Calculated properties

formula	space group	case	method	result
Al3BiAsSb	P3m1	(11-20) surface, 8.6 Å film	HSE	E_vac − E_VBM 5.13 eV
YScAl2O6	R3	-	GW (G0W0 from PBE)	calculated E_gap 6.69 eV
BiSbS₂I₂	Pmn2₁	-	r²SCAN+D3(BJ)	cell volume per atom 30.6 Å³ per atom
GeSiO4	Cmmm	Sn substituting for Ge, 1 in 4	GGA-PBE	unit-cell parameter a 6.176 Å; unit cell dimension b 6.297 Å; lattice parameter c 2.844 Å; average nearest-neighbor distance at the 6-coordinate dopant site 2.021 Å; change in cell volume per atom 3.977 %